DFT results

crystal; case; method; remark; Ta 4f7/2 core-level binding energy relative to EF (calibrated against one experimental peak) [eV]
clean, distorted cubic TaN(100) surface; "surface Ta atom (bonded to 3 N, and to N of the adsorbate; level with the adsorbate-free surface's top heavy atom) beside reacted NF3 (split into N (on Ta) and 3 × F (on Ta)), coverage 0.65 × 10¹⁴ cm⁻²"; RPBE ΔSCF on r2SCAN+rVV10 geometries; "its lab check passed, but had no case like this; the thin slab distorts; the surface is metastable, as it has a lower form; the slab is probably too thin, so it may be 0.4 eV off; its calibration, in a metal, may not carry over; other products may be lower"; 23.48